Formula  Space group  Method  Result
Pb₂KCsCl₆  R3  r2SCAN+rVV10  mean Bader charge on cesium atoms 0.88 e; mean Bader charge on potassium atoms 0.88 e; mean Bader charge on lead atoms 1.33 e; mean Bader charge on chlorine atoms -0.74 e
Ru₅MoHf₂B₂  P4/mbm  r²SCAN  mean Bader charge on hafnium atoms 1.76 e; mean Bader charge on molybdenum atoms 0.70 e; mean Bader charge on ruthenium atoms -0.69 e; mean Bader charge on boron atoms -0.37 e
InAg₂Ca₃  P4/mmm  r²SCAN  mean Bader charge on calcium atoms 1.33 e; mean Bader charge on silver atoms -1.32 e; mean Bader charge on indium atoms -1.34 e
C₇H₁₀N₂O₂  P1̄  r2SCAN+rVV10  mean Bader charge on carbon atoms 0.60 e; mean Bader charge on hydrogen atoms 0.08 e; mean Bader charge on oxygen atoms -1.20 e; mean Bader charge on nitrogen atoms -1.31 e